Simulation summary

r2SCAN+rVV10 run on Sc2HfTe4 in C2/m finished: stiffness matrix element C44 = 28.3 GPa, stiffness matrix element C55 = 24.1 GPa, stiffness matrix element C66 = 50.4 GPa, stiffness matrix element C15 = -3.6 GPa, stiffness matrix element C25 = 3.3 GPa, stiffness matrix element C35 = 8.6 GPa
r2SCAN+U run on Mg(VO)2(PO4)2 in P21/c finished: stiffness matrix element C44 = 72.3 GPa, stiffness matrix element C55 = 52.8 GPa, stiffness matrix element C66 = 66.5 GPa, stiffness matrix element C15 = -17.9 GPa, stiffness matrix element C25 = -2.3 GPa, stiffness matrix element C35 = -1.7 GPa
r²SCAN run on Mo4ZnAlC2 in P-6m2 finished: stiffness matrix element C11 = 352 GPa, stiffness matrix element C12 = 95.1 GPa, stiffness matrix element C13 = 151 GPa, stiffness matrix element C33 = 310 GPa, stiffness matrix element C44 = 139 GPa
r²SCAN run on Ca3Cu2In3 in C2/m finished: stiffness matrix element C46 = -0.6 GPa